Computed values

r2SCAN run on W at the Σ11 (113)[1-10] symmetric tilt grain boundary in fcc Rh, substituting on the most open Rh site, one solute atom per 0.84 nm² (remark: this method missed its lab check) finished: segregation energy ΔE_seg from a bulk Rh substitutional site (negative if bound) = 0.13 eV
r2SCAN run on S at the coincidence interface of Rh(111) with N-terminated TiN(111), substituting on the most compressed Rh site, one solute atom per 1.00 nm², matched at 16:13 surface cells, rotated by 13.9°, TiN strained by -0.4% and -0.4% (remark: not checked against measurements; an idealized interface, with no sites tried inside the TiN) finished: segregation energy ΔE_seg from a bulk Rh substitutional site (negative if bound) = -1.18 eV
r2SCAN run on interfacial P in the Rh(111)/N-TaN(0001) coincidence interface (N-terminated TaN, WC structure type), substitutional at the most loosely packed Rh site, 1.00 nm² per solute, 16:13 supercell matching, rotation 13.9°, in-plane strain in TaN of 1.5% and 1.5% (remark: not checked against measurements; an idealized interface, with no sites tried inside the TaN) finished: segregation energy ΔE_seg from a bulk Rh substitutional site (negative if bound) = -0.20 eV